Computed values

Ti-doped ZnO (P63mc, 6.25% of Zn sites substituted, 2.6×10²¹ cm⁻³), periodic array of neutral dopants, at the undoped r2SCAN lattice, no spin-orbit coupling
functional: r²SCAN
remark: not checked against measurements
Fermi energy above the conduction band edge for jellium doping of the pure host to the same electron density: 1.785 eV

Sb-doped SnO₂ (P42/mnm, 3.12% of Sn sites substituted, 8.6×10²⁰ cm⁻³), periodic array of neutral dopants, at the undoped r2SCAN lattice, no spin-orbit coupling
functional: LAK on r²SCAN geometries
remark: not checked against measurements
Fermi level position above the CBM: 1.058 eV

ZnO (P63mc) with Ge on 1.39% of the Zn sites (5.9×10²⁰ cm⁻³), periodic array of neutral dopants, at the undoped r2SCAN lattice, no spin-orbit coupling
functional: TASK on r²SCAN geometries
remark: not checked against measurements
Fermi energy above the conduction band edge for jellium doping of the pure host to the same electron density: 1.149 eV

Sb-doped 4H-SiC (P6₃mc, 0.781% of Si sites substituted, 3.8×10²⁰ cm⁻³), periodic array of neutral dopants, site beside 4 C (hexagonal), at the undoped r2SCAN lattice, site symmetry 3m, no spin-orbit coupling
functional: TASK on r²SCAN geometries
remark: not checked against measurements; another form is close in energy, and other methods may prefer it
Fermi level position above the CBM: 0.242 eV